Calculated properties

Formula	Symmetry	Theory	K_0 [GPa]
Li2CdSi	P6_3/mmc, No. 194	r2SCAN+rVV10	46